Calculations on a surface Hf atom (bonded to 6 O, and to I of the adsorbate; 1.3 Å below the adsorbate-free surface's top heavy atom; one of 4 alike) beside reacted SiI4 (split into I3Si (on Hf and O) and I (on Hf)) on clean monoclinic HfO₂(1̄11) surface (at a coverage of 0.76/nm²) with PBEsol ΔSCF on r2SCAN+rVV10 geometries (remark: its lab check passed, but had no case like this; its calibration, in a metal, may not carry over; other products may be lower; less sure for a transition metal in a compound) yield a binding energy Eb of the hafnium 4f7/2 level with respect to the vacuum level of the surface without adsorbates (calibrated to one measured line) of 21.16 eV.